Zr4AgZn(110) surface (P4/mmm), 6.9-Å-thick slab by HSE06 => near-Fermi-level density of states (DOS, window half-width ≈ 0.2 eV) 0.845 states/eV per atom
Ca6Zn5Ga(010) surface (Cmmm), 15.3-Å-thick slab by r²SCAN => near-Fermi-level density of states (DOS, window half-width ≈ 0.2 eV) 0.683 states/eV per atom
YNbAsO (P4/nmm), (100) surface, 9.8 Å film by TM => near-Fermi-level density of states (DOS, window half-width ≈ 0.2 eV) 0.457 states/eV per atom
AuCu2Sn4 (R-3m), (0001) surface, 8.9 Å film by PBEsol => near-Fermi-level density of states (DOS, window half-width ≈ 0.2 eV) 0.490 states/eV per atom
MoRu4Al3 (I4/mmm), (100) surface, 10.6 Å film by HISS => near-Fermi-level density of states (DOS, window half-width ≈ 0.2 eV) 0.316 states/eV per atom
TaFeTe2 (P3m1), sheet, 3 layers by r2SCAN+D3(BJ) => near-Fermi-level density of states (DOS, window half-width ≈ 0.2 eV) 0.213 states/eV per atom, spin polarisation in the vicinity of the Fermi level -84.55 %, largest on-site spin moment 1.470 μB
BaBi3(311) surface (Pm-3m), 9.1-Å-thick slab by vdW-DF3-opt2 (remark: doubtful) => near-Fermi-level density of states (DOS, window half-width ≈ 0.2 eV) 0.444 states/eV per atom
MgSc3In2, (110) thin film, slab thickness of about 8 Å by HSE06 => near-Fermi-level density of states (DOS, window half-width ≈ 0.2 eV) 0.816 states/eV per atom